At the rigid-ion Morse (force field) level, Mg2SnGeO6 (R3) (at 8 GPa) shows a lowest optical phonon at the zone centre (negative if imaginary) of 190.3 cm⁻¹.